Q: What does SevenNet-l3i5+D3(BJ) (machine-learned potential) give for Ge2InNbO8 in I-4m2?
A: The average volume per atom is 11.7 A^3/atom.

Task: estimate the GGA-PBEsol result for cotunnite (lead(II) chloride).
Answer: theoretical min. direct gap 3.836 eV
Experiment gives it a band gap of 4.86 eV (orthorhombic, 5 K, from n=1 and n=2 excitons, assumed hydrogenic, exciton series).